With HSE06 on r²SCAN geometries, we obtain for an O atom (bonded to 3 In and 1 Zn; 3.37 Å from the defect) at an O vacancy holding one H (charge -1; as H on metal; the missing O was bonded to 3 In and 1 Zn; nearest metals In at 1.6 Å, In at 2.0 Å, Zn at 2.1 Å, In at 2.7 Å and In at 3.4 Å) in amorphous 5:1:3 indium-gallium-zinc oxide (remark: such values missed their lab check; a learned potential made the glass; it may ionize in a larger cell; metals trap two of the electrons, and in HSE06 such forms are almost never as stable as charge +1) a ¹⁷O NMR quadrupolar coupling parameter C_Q of -1.99 MHz.
With r2SCAN, we obtain for an O atom (bonded to 4 Ga; 2.53 Å from the defect) at an O vacancy (charge +2; the missing O was bonded to 3 Ga; nearest metals Ga at 1.4 Å, Ga at 2.0 Å, Ga at 2.3 Å, Ga at 2.7 Å and Ga at 3.3 Å) in Ga2O3 in the amorphous phase (remark: such values missed their lab check; a learned potential made the glass; the sign means little, as η is near 1) a ¹⁷O NMR quadrupolar coupling parameter C_Q of -3.63 MHz and a quadrupolar asymmetry of 0.98.